First-principles data

zinc titanium nitride in Pmc2_1 was studied in DFT (r2SCAN), where its electron DOS mass equals 3.18 m_e, its lightest principal electron mass equals 0.80 m_e, its m*e along the heaviest axis equals 2.46 m_e, its vertical energy gap from the conduction band edge to the next band up equals 0.07 eV, its hole DOS mass equals 3.97 m_e and its mh* along the lightest direction equals 0.81 m_e.